First-principles data

r2SCAN+rVV10 with HSE06 band edges gives the 2D heterostructure HfS2/HfSe2 a conduction band offset ΔE_c (positive if lower in HfSe2) of -0.119 eV. r2SCAN gives Nb4V2Si5 [No. 72] an electrical resistivity due to phonon scattering at 300 K in the direction of highest conductivity, calculated with r²SCAN of 58.33 μΩ-cm, a resistivity anisotropy ρ_max/ρ_min (r2SCAN) of 2.57, a r2SCAN electron-phonon resistivity at 77 K in the Ziman approximation of 9.13 μΩ-cm, a r2SCAN relative temperature coefficient of the electron-phonon resistivity, d(ln ρ)/dT, at 300 K of 0.389 % per K, a τ_Drude (300 K, r2SCAN) of 8.1 fs and a Drude plasma frequency calculated with r2SCAN of 2.71 eV. r2SCAN gives amorphous Al2O3 with a Sr3Pt overlayer (remark: a learned potential made the glass) a work function of the separated electrode of 2.56 eV. r2SCAN+rVV10 predicts that Mo2B(101) on Nb2GaC(0001) has a work of separation of 5.26 J/m2, a minimum distance across the interface d_min of 2.38 Å and a work function of Mo2B minus that of Nb2GaC of -0.642 eV. r2SCAN+rVV10 with HSE06 band edges predicts that P63mc PbI2(0001) [4H polytype] on F-43m BP(110) has a valence band offset ΔE_v (positive if lower in BP) of -0.490 eV and a conduction band offset ΔE_c (positive if lower in BP) of -0.241 eV. r2SCAN+rVV10 with HSE06 band edges predicts that Fm-3m SnTe(100) on P-3m1 SnS2(0001) has a valence band offset ΔE_v (positive if lower in SnS2) of 2.12 eV and a conduction band offset ΔE_c (positive if lower in SnS2) of 0.0873 eV. r2SCAN+rVV10 gives BaZnO2(01-12) on GaAs(110) a work of separation of 1.35 J/m2, a minimum distance across the interface d_min of 1.91 Å and an interfacial dipole shift of -0.966 eV. r2SCAN+rVV10 gives P63/mcm Ti5Si3(10-10) on Pbcn MgNb2O6(110) a minimum distance across the interface d_min of 1.92 Å and an interfacial dipole shift of -0.0608 eV. r2SCAN+rVV10 with HSE06 band edges predicts that a NbPd3(001)/Gd3BiO3(100) stack (remark: this method failed a lab check: a barrier's change between two metals on one substrate; 4f levels left out) has an electron Schottky barrier of 0.867 eV and a hole Schottky barrier of -0.246 eV. r2SCAN+rVV10 with HSE06 band edges predicts that a ThTe(110)/RbSmO2(10-14) stack (remark: this method failed a lab check: a barrier's change between two metals on one substrate; 4f levels left out) has an electron Schottky barrier of 0.298 eV and a hole Schottky barrier of 4.59 eV. r2SCAN+rVV10 with HSE06 band edges gives P213 CoSi(110) on Pnma MoO3(100) (remark: this method failed a lab check: a barrier's change between two metals on one substrate) an electron Schottky barrier of 0.184 eV and a hole Schottky barrier of 3.02 eV. r2SCAN predicts that YRh3Si2 [No. 74] has an E_f of -1.13 eV/atom. r2SCAN+rVV10 gives KMgH3(110) on La2Zr2O7(110) a work of separation of 0.724 J/m2, a minimum distance across the interface d_min of 2.14 Å and an interfacial dipole shift of 0.907 eV. r2SCAN+rVV10 predicts that In(101) in contact with wurtzite-structured BeO(10−10) has an interfacial distance of 3.02 Å. r2SCAN+rVV10 gives CoAl(110) in contact with fluorite-structured SrF2(111) an interfacial distance of 2.18 Å. r2SCAN+rVV10 gives CaCd2Sb2(10-11) on TiO2(101) (P4_2/mnm), lattice match 4 a work of separation of 0.747 J/m2, a minimum distance across the interface d_min of 2.31 Å and an interfacial dipole shift of -0.571 eV. r2SCAN+rVV10 gives CsO(011) on GeSe(100) a work of separation of 0.295 J/m2, a minimum distance across the interface d_min of 3.65 Å and an interfacial dipole shift of -2.12 eV. r2SCAN+rVV10 with HSE06 band edges gives the t-ZrO2(001)/monoclinic BiVO4(010) heterojunction a valence band offset ΔE_v (positive if lower in BiVO4) of -1.05 eV and a conduction band offset ΔE_c (positive if lower in BiVO4) of 1.50 eV. r2SCAN+rVV10 with HSE06 band edges gives Cmcm Ta3N5(110) on Fd-3m MgAl2O4(111) a valence band offset ΔE_v (positive if lower in MgAl2O4) of 2.17 eV and a conduction band offset ΔE_c (positive if lower in MgAl2O4) of -2.86 eV. r2SCAN+rVV10 predicts that I-42d CuAlSe2(110) on I-42d CuInS2(110), fit 2 has a work of separation of 1.31 J/m2, a minimum distance across the interface d_min of 2.24 Å and an interfacial dipole shift of 0.159 eV. r2SCAN+rVV10 predicts that Na(110) on MnSb(10-10) has a work of separation of 1.28 J/m2, a minimum distance across the interface d_min of 3.07 Å and a work function of Na minus that of MnSb of -1.65 eV. G0W0@r2SCAN gives Ca2Pt3O8 [No. 166] a calculated minimum direct gap minus fundamental gap from G0W0, excluding exciton binding of 0.13 eV. r2SCAN predicts that amorphous ZrO2 with a Mo3Zr overlayer (remark: a learned potential made the glass) has a work function of the separated electrode of 3.73 eV and an unrelaxed W_sep of 3.34 J/m2. r2SCAN+rVV10 with HSE06 band edges gives F-43m CdS(110) on Pmc21 ScAlN2(010) [wurtzite (10-10)] a valence band offset ΔE_v (positive if lower in ScAlN2) of -0.311 eV and a conduction band offset ΔE_c (positive if lower in ScAlN2) of -2.41 eV. r2SCAN+rVV10 with HSE06 band edges predicts that C2/c Li3TaO4(001) on Pm-3m RbMnF3(100) has a valence band offset ΔE_v (positive if lower in RbMnF3) of -0.930 eV and a conduction band offset ΔE_c (positive if lower in RbMnF3) of -0.259 eV. r2SCAN+rVV10 with HSE06 band edges predicts that the hexagonal GaN(11-20)/BeTe(110) heterojunction has a valence band offset ΔE_v (positive if lower in BeTe) of -1.23 eV and a conduction band offset ΔE_c (positive if lower in BeTe) of -0.415 eV. r2SCAN+rVV10 gives InTe(110) on TlAsS2(001) a minimum distance across the interface d_min of 2.69 Å and an interfacial dipole shift of 0.811 eV. r2SCAN+rVV10 gives the Ni(110)/single-layer TiS3 contact (remark: the sheet didn't stay whole) an unrelaxed work of adhesion of 2.80 J/m2, an interlayer distance of 1.78 Å, a work function Φ of the contact of 4.33 eV and a ΔE_vac on adding the sheet of 0.707 eV. r2SCAN+rVV10 predicts that Fd-3m LiGa(111) on Fm-3m Cu(111) has a work of separation of 1.80 J/m2, a minimum distance across the interface d_min of 2.44 Å and a work function of LiGa minus that of Cu of -1.76 eV. r2SCAN+rVV10 predicts that TiW(110) [bcc (110)] on Cu(111), lattice match 3 has a work of separation of 4.07 J/m2, a minimum distance across the interface d_min of 2.59 Å and a work function of TiW minus that of Cu of -0.268 eV. r2SCAN+rVV10 with HSE06 band edges predicts that Fm-3m Ni(100) on Pnma CaTiO3(010) (remark: this method failed a lab check: a barrier's change between two metals on one substrate) has an electron Schottky barrier of 0.533 eV and a hole Schottky barrier of 3.39 eV. HSE06 with r2SCAN's spin-orbit shift gives the 2D heterostructure LaOBr/HgI2 a calculated E_g(HgI2) of 2.56 eV and a calculated E_g(LaOBr) of 5.54 eV.